Calculated properties

HSE06 predicts that Li on Ga's site next to N on O's site in β-Ga2O3 (space group C2/m) (charge +1, spin 1, on the Ga site with 4 O at a mean 1.84 Å and the O site with 3 Ga at a mean 1.91 Å, about C1 symmetry, nucleus: O with 3 Ga at 1.80 to 1.95 Å, 2.67 Å from the atom with the most spin) has a ¹⁷O isotropic hyperfine coupling constant of -1.12 MHz, a uniaxial hyperfine constant b of the oxygen-17 nucleus (A∥ = a + 2b) of -2.56 MHz, an eQV_zz/h at the ¹⁷O nucleus of 5.23 MHz, a η of 0.59, an atomic spin population (Voronoi partitioning) of 0.026 electrons and a l = 1 component of the spin population in the atom's PAW sphere of 0.021 electrons.
HSE06 gives a pair made of Si at the Hf position and Si at the Hf position in monoclinic hafnium(IV) oxide (space group P2₁/c) (charge +1, spin 1/2, about C1 symmetry, nucleus: O with 1 Si at 1.75 Å and 2 Hf at 2.27 to 2.59 Å, with the most spin) a ¹⁷O isotropic hyperfine coupling constant of -58.5 MHz, a uniaxial hyperfine constant b of the oxygen-17 nucleus (A∥ = a + 2b) of -83.9 MHz, an eQV_zz/h at the ¹⁷O nucleus of 7.95 MHz, a η of 0.72, an atomic spin population (Voronoi partitioning) of 0.515 electrons and a s-projected spin magnetization within the atom's PAW sphere of 0.011 electrons.
r²SCAN on HSE06 geometries gives a Ni interstitial in corundum (aluminum(III) oxide) (charge +3, spin 1/2, about Ci symmetry, nucleus: O with 1 Ni at 1.85 Å and 4 Al at 1.91 to 2.17 Å, 1.85 Å from the atom with the most spin, mean of 2 alike) (remark: in a test radical the isotropic part was over 25% off the all-electron value) a ¹⁷O isotropic hyperfine coupling constant of -11.5 MHz and a uniaxial hyperfine constant b of the oxygen-17 nucleus (A∥ = a + 2b) of -1.24 MHz.
DD-PBE0 on HSE06 geometries predicts that Al on Zr's site next to Cl on O's site in monoclinic ZrO2 (space group P21/c) (charge +1, spin 1/2, on the O site with 3 Zr at a mean 2.09 Å, about C1 symmetry, nucleus: O with 3 Zr at 2.06 to 2.15 Å, 2.73 Å from the atom with the most spin) (remark: this charge is never the stable one) has a ¹⁷O isotropic hyperfine coupling constant of -2.55 MHz, a uniaxial hyperfine constant b of the oxygen-17 nucleus (A∥ = a + 2b) of -3.88 MHz, an eQV_zz/h at the ¹⁷O nucleus of -0.53 MHz and an atomic spin population (Voronoi partitioning) of 0.020 electrons.
PBEsol on HSE06 geometries gives a pair made of Ti at the Hf position and Al at the Zr position in ordered Hf₀.₅Zr₀.₅O₂ (space group Pc) (polar orthorhombic phase, Hf and Zr in alternate (001) planes, charge 0, spin 1/2, about C1 symmetry, nucleus: O with 1 Ti at 1.96 Å and 2 Zr at 2.03 to 2.28 Å, 2.7 Å from the atom with the most spin) (remark: a lower, rearranged state exists) a ¹⁷O isotropic hyperfine coupling constant of -4.96 MHz, a uniaxial hyperfine constant b of the oxygen-17 nucleus (A∥ = a + 2b) of -11.5 MHz, an eQV_zz/h at the ¹⁷O nucleus of 1.81 MHz and an atomic spin population (Voronoi partitioning) of 0.072 electrons.
HSE06 gives Zn at the La position in hexagonal lanthanum sesquioxide (space group P3̄m1) (charge 0, spin 1/2, about Cs symmetry, nucleus: O with 5 La at 2.70 to 2.80 Å and 3 O at 2.97 to 3.11 Å, with the most spin) (remark: a lower, rearranged state exists) a ¹⁷O isotropic hyperfine coupling constant of -39.6 MHz, a uniaxial hyperfine constant b of the oxygen-17 nucleus (A∥ = a + 2b) of -126 MHz, an eQV_zz/h at the ¹⁷O nucleus of -16.0 MHz, a η of 0.01, an atomic spin population (Voronoi partitioning) of 0.890 electrons and a s-projected spin magnetization within the atom's PAW sphere of 0.012 electrons.
r²SCAN on HSE06 geometries gives a pair made of the Zn vacancy and S at the O position in wurtzite zinc monoxide (space group P6₃mc) (charge -1, spin 1/2, about Cs symmetry, nucleus: O with 4 Zn at 1.96 to 1.98 Å, 3.48 Å from the atom with the most spin, mean of 2 alike) (remark: this charge is never the stable one; in a test radical the isotropic part was over 25% off the all-electron value) a ¹⁷O isotropic hyperfine coupling constant of -2.52 MHz and a uniaxial hyperfine constant b of the oxygen-17 nucleus (A∥ = a + 2b) of -2.77 MHz.
HSE06 gives P on Si's site next to P on Si's site in HfSiO4 (space group I41/amd) (charge -1, spin 1/2, about C1 symmetry, nucleus: O with 1 P at 1.58 Å and 2 Hf at 2.17 to 2.35 Å, 3.15 Å from the atom with the most spin) (remark: this charge is never the stable one) a ¹⁷O isotropic hyperfine coupling constant of -17.6 MHz, a uniaxial hyperfine constant b of the oxygen-17 nucleus (A∥ = a + 2b) of -3.05 MHz, an eQV_zz/h at the ¹⁷O nucleus of -5.58 MHz, a η of 0.64, an atomic spin population (Voronoi partitioning) of 0.020 electrons and a s-projected spin magnetization within the atom's PAW sphere of 0.002 electrons.
PBEsol on HSE06 geometries predicts that Hf at the Ge position in α-quartz germanium(IV) oxide (space group P3₁21) (charge +1, spin 1/2, about C1 symmetry, nucleus: O with 1 Ge at 1.85 Å and 1 Hf at 2.11 Å, with the most spin) has a ¹⁷O isotropic hyperfine coupling constant of -16.2 MHz, a uniaxial hyperfine constant b of the oxygen-17 nucleus (A∥ = a + 2b) of -69.9 MHz, an eQV_zz/h at the ¹⁷O nucleus of -5.39 MHz and an atomic spin population (Voronoi partitioning) of 0.483 electrons.
PBEsol on HSE06 geometries predicts that Co at the Mg position in periclase (magnesium monoxide) (charge +2, spin 1/2, about D3d symmetry, nucleus: O with 6 Mg at 2.09 to 2.12 Å, 3.62 Å from the atom with the most spin, mean of 6 alike) (remark: a mean over unlike nuclei or directions; another electronic state than HSE06's) has a ¹⁷O isotropic hyperfine coupling constant of -0.86 MHz, a uniaxial hyperfine constant b of the oxygen-17 nucleus (A∥ = a + 2b) of -1.19 MHz, an eQV_zz/h at the ¹⁷O nucleus of -0.13 MHz and an atomic spin population (Voronoi partitioning) of 0.008 electrons.
PBEsol on HSE06 geometries predicts that Tc on Sn's site in rutile SnO2 (space group P42/mnm) (charge +2, spin 1/2, about D2h symmetry, nucleus: O with 3 Sn at 2.04 to 2.10 Å, 3.78 Å from the atom with the most spin, mean of 4 alike) has a ¹⁷O isotropic hyperfine coupling constant of -9.85 MHz, a uniaxial hyperfine constant b of the oxygen-17 nucleus (A∥ = a + 2b) of -2.54 MHz, an eQV_zz/h at the ¹⁷O nucleus of 6.78 MHz and an atomic spin population (Voronoi partitioning) of 0.015 electrons.